r2SCAN+rVV10 run on neutral 180° domain wall in monolayer SiTe of the SnS type, started on a row with an upper metal, two walls per 6 cells (remark: not checked against measurements; the wall may be at a saddle, and functionals differ widely) finished: peak polar displacement between the walls as a share of the uniform layer's = 0.56